Simulation summary

compound & symmetry & case & method & theoretical energy gap [eV] \\
\hline
AgLi$_{2}$Sb & No. 225 & - & PBEsol & 0.00 \\
AsSbSe$_{2}$Te & - & free-standing 2D crystal, 2L, parallel, top-layer Se over bottom-layer As & HSE06@PBE & 0.87 \\
FeW & No. 123 & 3:3 superlattice & PBEsol & 0.00 \\
TiVGe$_{2}$Si$_{2}$ & No. 22 & 1:1 superlattice & PBEsol & 0.00 \\